| Formula | Symmetry | System | Functional | Remark | Result |
|---|---|---|---|---|---|
| Ni2Pt | - | (001) surface slab, around 11 Å in thickness | hybrid DFT (HSE06) | doubtful: the cells may be in different spin or electronic states, so their differences needn't come from the stated change | electronic density of states near the Fermi level (within about 0.2 eV) 0.281 states/eV per atom; spin polarization ratio near the Fermi energy -34.44 %; largest on-site spin moment 1.208 μ_B |
| Hf2Se8SnZr | #156 | In_Sn, substituted fraction x = 1/4 | HISS | doubtful | total spin magnetic moment of the cell 1 μ_B |
| Ga2Al4AsSb5 | C2 | neutral Sb vacancy (site 1 of 5), 36-atom cell | mBEEF | doubtful: the moment doesn't fit the electron count, so bands are partly filled on this k-mesh | total spin magnetic moment of the cell 0.833 μ_B; largest on-site spin moment 0.060 μ_B |
| Hf2InTe4 | #10 | neutral V_Te (5-fold site), 28 atoms/cell | hybrid DFT (HSE06) | - | electronic density of states near the Fermi level (within about 0.4 eV) 0.335 states/eV per atom |
| Pt3Sn4 | #12 | - | PET-OMat-S (machine-learned potential) | - | V/N 21 Å³/atom |
| Nb2Ir2GaBi | Fdd2 | Pd substituting for Ir, 1 in 8 | DFT (LDA) | doubtful: it includes the strain energy of another functional's geometry | substitution energy E_sub 0.9 eV |
| In3Mg3Pd2Ru | #189 | - | DFT (PBEsol) | - | θ_D from elastic constants 276.7 K |
| La2PPd6 | #166 | (0001) surface plane, 17.0 Å thin film | DFT (PBEsol) | - | WF 4.3 eV |
| N3Nb2Ti | #187 | - | r²SCAN+D3(BJ)-ATM+SOC | - | electronic density of states near the Fermi level (within about 0.4 eV) 0.417 states/eV per atom |
| CSi5 | #115 | - | r²SCAN+SOC | - | electronic density of states near the Fermi level (within about 0.4 eV) 0.039 states/eV per atom |
| GePdRuSi | #31 | - | SevenNet-l3i5 (machine-learned potential) | - | bulk modulus B 161 GPa |
| KLuO2 | #166 | (11-20) surface plane, 10.1 Å thin film | DFT (PBEsol) | - | electron affinity 1.4 eV |
| Mn4TiW | #216 | Zr_Ti, substituted fraction x = 1/4 | mBEEF | - | electronic density of states near the Fermi level (within about 0.4 eV) 1.306 states/eV per atom |
| Bi4Hf5 | #87 | - | PET-OMat-S (machine-learned potential) | - | shear modulus (VRH average) 24.27 GPa; Hill Young's modulus E_H 64.29 GPa; second-order elastic constant C11 79.22 GPa; second-order elastic constant C12 62.97 GPa; second-order elastic constant C13 46.21 GPa; second-order elastic constant C33 81.23 GPa |
| Al8CuIr2Pt | #89 | - | DFT (PBEsol) | - | electronic density of states near the Fermi level (within about 0.4 eV) 0.436 states/eV per atom |
| Ag4Zn5 | #139 | - | DFT (LDA) | - | electronic density of states near the Fermi level (within about 0.2 eV) 0.242 states/eV per atom |